r2SCANh gives rock-salt CdS (space group Fm-3m) a calculated smallest direct gap of 2.910 eV. In the lab, CdS (wurtzite, P63mc) shows a band gap of 2.45 eV.
evGW0@PBEsol gives AlSiTe$_{3}$ (space group #12) a calculated smallest direct gap of 1.842 eV.
DFT-HSE06 predicts that CaBiSe2Br (space group C2/m) (+0.75% biaxial strain in the (001) plane) has a calculated smallest direct gap of 2.503 eV.
HSE06+D3(BJ) gives C$_{5}$H$_{6}$O$_{2}$ (space group #14) (at 1.5 GPa) a calculated smallest direct gap of 3.990 eV.
mBEEF predicts that Al$_{3}$NbO$_{7}$ (aluminum niobium oxide) (space group #62) has a calculated smallest direct gap of 3.005 eV.
revM06 gives Bi$_{3}$SbS$_{3}$ (space group #11) a calculated smallest direct gap of 2.377 eV.
PBEsol+U gives PbTiP2O8 (space group C2/m) a calculated smallest direct gap of 3.049 eV.
DFT-HSE06 predicts that NaAl$_{2}$S$_{3}$I (space group #8) has a calculated smallest direct gap of 3.473 eV.
DFT-HSE06 predicts that Ba$_{2}$LaNbO$_{6}$ (barium lanthanum niobium oxide) (space group #12) has a calculated smallest direct gap of 4.684 eV.
LAK predicts that Ag$_{2}$CaI$_{4}$ (silver calcium iodide) (space group #12) has a calculated smallest direct gap of 2.792 eV.
rMGGAC predicts that SrGeF$_{6}$ (space group #148) has a calculated smallest direct gap of 7.808 eV.
DFT-HSE06 gives Mg$_{2}$Cd$_{2}$ZnSe$_{5}$ (magnesium cadmium zinc selenide) (space group #1) (constrained to the Mg$_{2}$Cd$_{2}$ZnS$_{5}$ lattice) a calculated smallest direct gap of 2.939 eV.
CAM-B3LYP gives In2S3 (space group Cc) (-4.5% uniaxial strain along [010]) a calculated smallest direct gap of 5.386 eV. Experiment gives unstrained In2S3 (β, tetragonal, spinel type, I41/amd) a smallest direct gap of 2.03 eV.
HSE06+D3(BJ) gives SiCl$_{2}$F$_{3}$I (space group #64) (at 1 GPa) a calculated smallest direct gap of 3.754 eV and a hole effective mass (harmonic mean over directions) of 1.171 mₑ.
SCAN+rVV10 gives B$_{4}$As$_{3}$P (space group #215) a calculated smallest direct gap of 1.505 eV.
vdW-DF3-opt2 predicts that SnSi5N8 (space group I-4) has a calculated smallest direct gap of 3.335 eV.